Calculated properties

r2SCAN+rVV10 run on single W adatom on uncoated RuAl(110), unreacted with the surface (remark: this method missed its lab check; the program warned about an electronic state; the slab's magnetism may be an artefact) finished: binding energy against the free atom (positive if bound) = 6.25 eV
r2SCAN+rVV10 run on a single Zn adatom on W(110), with half a layer of O in threefold hollows (2×1), unreacted with the surface (remark: this method missed its lab check) finished: binding energy against the free atom (positive if bound) = 1.13 eV
RPBE run on a single Pd adatom on bare cubic TaN(100), distorted, unreacted with the surface (remark: the same calculation in r2SCAN+rVV10 missed its lab check; a soft, vacancy-free slab, unlike the real crystal) finished: binding energy against the free atom (positive if bound) = 2.40 eV
r2SCAN+rVV10 run on single Zn adatom on clean tetragonal W2N(001) (β-Mo2N structure), unreacted with the surface (remark: this method missed its lab check; the program warned about an electronic state; the slab's magnetism may be an artefact; the surface is metastable, as it has a lower form) finished: binding energy against the free atom (positive if bound) = 2.11 eV